Simulation summary

[mBEEF] U2AsN2 (P-3m1, trigonal), Si_As center, 25% Si: mean density of states in a window of roughly ±0.4 eV centred on EF = 1.394 states/eV per atom, DOS spin polarization near EF = 90.31 %, total spin moment ms of the cell = 11 μ_B, maximum spin magnetic moment on a single atom = 1.552 μ_B
[r2SCAN] CoIrRu16 (C2/m, monoclinic): mean density of states in a window of roughly ±0.4 eV centred on EF = 1.045 states/eV per atom, excess enthalpy over a mechanical mixture of I4/mmm IrRu8 and I4/mmm CoRu8 = 1.831 meV/atom
[BEEF-vdW] FeB-type TiSi (Pnma), Mg substituting for Si, 12.5% Mg: mean density of states in a window of roughly ±0.4 eV centred on EF = 0.571 states/eV per atom
[HSE06] MgGa12 (Im-3), neutral Ga interstitial, 26-atom cell: mean density of states in a window of roughly ±0.4 eV centred on EF = 0.325 states/eV per atom